formula, space group, case, theory, result, lab value
SnGe, #216, +3% (001) biaxial strain, r2SCAN, density 5.346 g/cm³; mean distance to the nearest neighbour 2.684 Å; shortest distance from Sn to its first shell of neighbours 2.684 Å; longest distance from Sn to its first shell of neighbours 2.684 Å; strain normal to the (001) plane -2.599 %, -
wurtzite MgS, P63mc, -, PBEsol, density 2.079 g/cm³; mean distance to the nearest neighbour 2.444 Å; lattice constant a 4.025 Å; lattice constant c 6.415 Å; mean distance from the Mg site to its 4 nearest neighbours 2.446 Å, MgS (Fm-3m): density = 2.68 g/cm³ (pycnometry)
TaWMo2, #35, -, PBEsol, density 14.52 g/cm³; mean distance to the nearest neighbour 2.708 Å; lattice constant a 3.165 Å; lattice constant b 4.504 Å; lattice constant c 8.933 Å; mean distance from the W site to its 14 nearest neighbours 2.931 Å, -
NbRuN, #129, -, r2SCAN, density 9.611 g/cm³; mean distance to the nearest neighbour 2.103 Å; lattice constant a 3.020 Å; lattice constant c 7.880 Å; mean distance from the Nb site to its 5 nearest neighbours 2.180 Å, -
sphalerite-type CdSe, -, -1.6% [001] uniaxial strain, PBEsol, density 5.645 g/cm³; mean distance to the nearest neighbour 2.635 Å; shortest distance from Se to its first shell of neighbours 2.635 Å; longest distance from Se to its first shell of neighbours 2.635 Å; mean transverse strain 0.663 %, "unstrained CdSe (zincblende, F-43m): density = 5.7 g/cm³ (300 K)"
KBrO3, R3m, -, PBEsol, density 3.332 g/cm³; mean distance to the nearest neighbour 1.915 Å; lattice constant a 5.927 Å; lattice constant c 8.207 Å; mean distance from the Br site to its 6 nearest neighbours 2.231 Å, "density = 3.27 g/cm³ (hexagonal, 298 K), a = 6.011, c = 8.152 Å"
CaPb3S4, #221, -, PBEsol, density 6.560 g/cm³; mean distance to the nearest neighbour 2.924 Å; lattice constant a 5.848 Å; mean distance from Ca to its 6 nearest neighbours 2.924 Å; mean distance from Pb to its 6 nearest neighbours 2.924 Å, -
elpasolite Cs2NaYCl6, -, -, r2SCAN, density 3.173 g/cm³; mean distance to the nearest neighbour 2.872 Å; lattice constant a 10.73 Å; mean distance from the Y site to its 6 nearest neighbours 2.627 Å, "a = 10.732 Å (elpasolite (cubic K2NaAlF6 type), powder X-ray diffraction)"